MACE-MPA-0 (machine-learned potential) run on CdCuO7Zn5 in R3m, #160 finished: lowest optical phonon frequency at Γ (imaginary shown as negative) = 29.58 cm-1
PET-OMAD-S (machine-learned potential) run on AlCaGaPd5 in Cmmm, #65 finished: K0 = 125 GPa
MS-PBEl run on C24H16F4I2N2 in P-1, #2, +1.2% [010] uniaxial strain (remark: doubtful: the k-points may have missed a band edge, or a crossing of bands) finished: electron effective mass m* = 7.55 mₑ
HSE06+D3 run on F4Si in C2/c, #15, in the GeF4 lattice finished: calculated smallest valence-to-conduction band gap at the same k-point = 10.28 eV